r2SCAN+rVV10 gives CuBiO2 [P-1] a theoretical widest band gap in the vicinity of the Fermi level of 1.094 eV and a theoretical electronic gap between occupied and empty levels of 1.094 eV. HSE06 predicts that a neutral N vacancy (site 2 of 2) in Sc5GaN6 [C2/m] (36-atom cell) has a theoretical widest band gap in the vicinity of the Fermi level of 0.711 eV and a theoretical electronic gap between occupied and empty levels of 0.000 eV. In the lab, MgSiP2 (I-42d) shows a band gap of 2.03 eV (chalcopyrite, 298 K, pseudodirect, E perpendicular to c, photoconductivity). PBEsol gives chalcopyrite magnesium silicon diphosphide a theoretical widest band gap in the vicinity of the Fermi level of 1.147 eV and a theoretical electronic gap between occupied and empty levels of 1.147 eV. HSE06 predicts that neutral V_S (next to 1 Cd and 3 Zn) in Cd2ZnSSe2 [P3m1, #156] (36-atom host supercell) has a theoretical widest band gap in the vicinity of the Fermi level of 1.676 eV and a theoretical electronic gap between occupied and empty levels of 1.676 eV. DD-r2SCANH gives Y3Cu3Sb4 [I-43d] a theoretical widest band gap in the vicinity of the Fermi level of 0.616 eV and a theoretical electronic gap between occupied and empty levels of 0.616 eV. r2SCAN+rVV10 predicts that ScInW2O8 [P-3m1] (remark: doubtful: the result may owe much to the strain of another method's geometry) has a theoretical widest band gap in the vicinity of the Fermi level of 4.012 eV and a theoretical electronic gap between occupied and empty levels of 4.012 eV. rev-vdW-DF2 gives In4Al7GeP12 [P1, #1] (pair in the far arrangement) a theoretical widest band gap in the vicinity of the Fermi level of 0.888 eV and a theoretical electronic gap between occupied and empty levels of 0.255 eV. HSE06 gives neutral V_Mg (site 2 of 2) in Mg2Zn6S7Se [Cm, #8] (32-atom host supercell) a theoretical widest band gap in the vicinity of the Fermi level of 2.553 eV, a M_tot per cell of 2 Bohr magnetons and a maximum site-projected spin moment of 0.412 Bohr magnetons. LDA gives Mg2SnSiAs4 [I-4, #82] a theoretical widest band gap in the vicinity of the Fermi level of 0.951 eV and a theoretical electronic gap between occupied and empty levels of 0.951 eV. HSE06 predicts that neutral V_Pd in a sheet of PdGeSe4 (36-atom host supercell) has a theoretical widest band gap in the vicinity of the Fermi level of 0.652 eV and a theoretical electronic gap between occupied and empty levels of 0.000 eV. HSE06 predicts that Ba2LaTaO6 [R-3, #148] has a theoretical widest band gap in the vicinity of the Fermi level of 5.186 eV and a theoretical electronic gap between occupied and empty levels of 5.186 eV. HSE06 predicts that Au_Zn (site 2 of 2) in CdHgZnS3 [Pmm2, #25] (site fraction 1/4) (remark: doubtful: the moment doesn't fit the electron count, so bands are partly filled on this k-mesh) has a theoretical widest band gap in the vicinity of the Fermi level of 0.746 eV, a theoretical electronic gap between occupied and empty levels of 0.000 eV, a M_tot per cell of 0.500 Bohr magnetons and a maximum site-projected spin moment of 0.158 Bohr magnetons. BEEF-vdW gives Ga7AlAs8 [Fmm2, #42] a theoretical widest band gap in the vicinity of the Fermi level of 0.672 eV and a theoretical electronic gap between occupied and empty levels of 0.672 eV. GW (G₀W₀@r2SCAN) gives Ag2SiS3 [Cc, #9] a theoretical widest band gap in the vicinity of the Fermi level of 2.290 eV and a theoretical electronic gap between occupied and empty levels of 2.290 eV. When undoped TeO2 (α, P41212) is measured, the optical gap is 3.75 eV. PBEsol+SOC predicts that Co_Te in gamma-tellurium(IV) oxide [P212121, #19] (site fraction 1/8) (remark: doubtful) has a theoretical widest band gap in the vicinity of the Fermi level of 1.018 eV. DD-RSH-CAM gives lanthanum zirconium oxide pyrochlore a theoretical widest band gap in the vicinity of the Fermi level of 6.818 eV and a theoretical electronic gap between occupied and empty levels of 6.818 eV.